{"compound": "α-cristobalite SiO2(101) with 4.9 single silanols per nm²", "system": "band of the Mo-S stretch of SH bonded to Mo (mixed with the Mo-Cl stretch of Cl bonded to Mo; one mode per cell) at the reacting site after the step O-MoCl4* + H2S → O-MoCl3(SH)* + HCl (earlier: MoCl5 binds at O-H and loses Cl as HCl), 1.6 nm² cell", "method": "rev-vdW-DF2", "remark": "the product may have lower forms", "bond length averaged over the stretching bonds [Å]": 2.288}